Calculated properties

compound	space group	method	remark	formation energy [eV/atom]
PdTa	P4/nmm	optB88-vdW	doubtful: it includes the strain energy of another functional's geometry	-0.4
Al$_{2}$BiLaO$_{6}$	Imm2	r2SCAN	-	-3.0